1. surface-chlorinated monoclinic HfO2(-111) (Cl coverage: 9.2 atoms/nm²), reaction Hf(CF3COO)3* + Cl* + CF3COOH(g) → Hf(CF3COO)4* + HCl(g) at a top Hf atom (originally bonded to 4 O and 3 Cl), 1.31 nm² supercell: r2SCAN+rVV10 (remark: not checked against measurements; includes the strain of a crowded layer; may include a rearrangement of the surface) ΔE of ligand uptake -0.19 eV
2. low quartz (SiO2), Al_Si-F_i associate, spin state with total moment 1 μB for defect charge -1 and 0 μB for defect charge -2: hybrid DFT (HSE06) (remark: it has rearranged away from the named sites; the pair isn't bound at some charges) offset ΔQ of the potential energy curve minima for charge states -1 and -2 2.75 amu^½ Å, maximum ionic displacement between the -1 and -2 charge states 0.26 Å